First-principles data

SiHCl3 adsorbate on Si-terminated Mo3Si(110) bearing 17.7 Mo atoms nm⁻², surface cell area 1.35 nm² | rev-vdW-DF2 (remark: an adsorbed state may be short-lived; it may split as it lands) | shortest adsorbate-to-substrate Cl–Mo bond distance: 2.55 Å | largest Cl-Si bond length inside the adsorbate: 2.12 Å | intramolecular Si–H bond length of the adsorbed species: 1.49 Å